According to DFT (r2SCAN), VCr3B2 [Fmm2] has a longest center-to-vertex distance in the B coordination polyhedron of 2.213 Å.

At the DFT (r2SCAN) level, GaBNP [Pmc21] (-1.2% uniaxial strain along [100]) shows a longest center-to-vertex distance in the B coordination polyhedron of 1.675 Å and a mean lateral strain ε_lat of 0.199 %.

According to DFT (r2SCAN), B₂S₃ [Cmc2₁] (uniaxially strained by -0.5% along [100]) has a longest center-to-vertex distance in the B coordination polyhedron of 1.986 Å and a mean lateral strain ε_lat of 0.071 %.

According to DFT (r2SCAN), CuAgB₂S₂Se₂ [C2] (ε_biax = +0.8% in the (010) plane) has a longest center-to-vertex distance in the B coordination polyhedron of 2.114 Å and a lattice strain Δd/d_0 of the (010) planes of -1.051 %.

At the DFT (r2SCAN) level, β-MoB [Cmcm] (ε_biax = -0.5% in the (010) plane) shows a longest center-to-vertex distance in the B coordination polyhedron of 1.839 Å and a lattice strain Δd/d_0 of the (010) planes of 0.402 %.